Crystal & Space group & Method & Shear modulus (Hill average) [GPa] & Young's modulus (Hill average) [GPa] & Poisson's ratio (Hill average) & Longitudinal speed of sound in a polycrystal [km/s] & Transverse speed of sound in a polycrystal [km/s] & Elastic Debye temperature [K] \\
\hline
Na2Li2TiO4 & C2/m & PET-OMat-S (machine-learned potential) & 55.34 & 133.1 & 0.203 & 7.256 & 4.430 & 650.3 \\